Calculated properties

| Compound | Case | Method | Remark | Arsenic-75 hyperfine tensor eigenvalue with the smallest absolute value [MHz] | ⁷⁵As hyperfine principal component A2 (ordered by magnitude) [MHz] | ⁷⁵As principal hyperfine coupling constant of largest magnitude [MHz] |
|---|---|---|---|---|---|---|
| gallium(III) arsenide | N interstitial defect (N_i), charge 0, spin 1/2, about C2v symmetry, nucleus: As with 1 N at 1.78 Å and 2 Ga at 2.41 Å, with the most spin | DFT-HSE06 | the isotropic part lacks core polarization; in a test radical the isotropic part was over 25% off the all-electron value | -119 | -128 | 561 |